First-principles data

With r2SCAN+rVV10, we obtain for La<sub>4</sub>ScSb<sub>5</sub> (I4/mmm, no. 139) a colour CIELAB (L*) of 68, a colour CIELAB (a*) of 0.00, a colour CIELAB (b*) of 1 and a colour CIELAB (C*) of 1.

With r2SCAN meta-GGA, we obtain for the 121Sb Mössbauer spectrum of Pb2YSbO6 (C2/m) an isomer shift against InSb (Sb) of 8.34 mm/s, a quadrupole coupling (Sb) of 2.07 mm/s, a field gradient Vzz (Sb) of -4.73 ×10²¹ V/m² and a field gradient's asymmetry (Sb) of 0.18.

Calculations on Mg2CoB6 (Pbam) with r2SCAN meta-GGA yield a unscreened plasma energy of free electrons of 2.39 eV, a least unscreened plasma energy over polarisations of 1.60 eV, a lowest plasmon of 21.23 eV, a sunlight absorbed by an opaque piece of 58 %, a daylight through a 10 nm film of 31 % and a width of hyperbolic range of 0.21 eV.

With r2SCAN meta-GGA, we obtain for BaBe8As6 (R-3) a hole mass (in the ab plane) of 0.32 m_e and a hole mass (along c) of 0.91 m_e.

Calculations on SrSnS<sub>2</sub> (Pmc2<sub>1</sub>, no. 26) with r2SCAN+rVV10 yield a calculated least direct gap of 0.68 eV and a calculated band gap with spin-orbit coupling of 0.65 eV.

With r2SCAN meta-GGA, we obtain for Mg<sub>2</sub>Zr<sub>3</sub>PdPt<sub>2</sub>Al (Amm2, no. 38) a permittivity at 633 nm (ε1) of -6.6 and a permittivity at 633 nm (ε2) of 24.

Calculations on Zr<sub>3</sub>Si (P4<sub>2</sub>/n, no. 86) with r2SCAN meta-GGA (remark: metallic, and in good metals electrons carry most of the heat) yield a bulk over shear modulus of 1.99, a longitudinal sound speed of 5.67 km/s, a transverse sound speed of 3.11 km/s, a mean sound speed of 3.47 km/s, a Debye temperature of 376 K and a minimum lattice thermal conductivity of 0.88 W/(m K).

Calculations on Fe<sub>4</sub>Co (R-3m, no. 166) with r2SCAN meta-GGA yield a wavelength (dip in reflectance) of 440 nm and a reflectance (dip in reflectance) of 50 %.